Crystal; System; Theory; Remark; O K-edge XAS onset shift vs. the same atom in the defect-free structure [eV]; O K-edge XAS spectral centroid relative to that of the same atom in the absence of the defect [eV]
amorphous InGaZnO4 cooled from the melt at 3 K/ps; "O atom (neighbours Ga at 1.94 Å (which has 5 O), Ga at 1.99 Å (5 O), In at 2.24 Å (5 O), In at 2.30 Å (6 O); 1.74 Å from the defect) at an O vacancy (charge +2; the missing O was bonded to 3 Ga; nearest metals Ga at 1.7 Å, Ga at 2.1 Å, Ga at 2.7 Å, Ga at 2.7 Å and In at 3.3 Å)"; r²SCAN with half a core hole; "such values missed their lab check; a learned potential made the glass; includes a lasting rearrangement of the glass"; 0.34; 0.10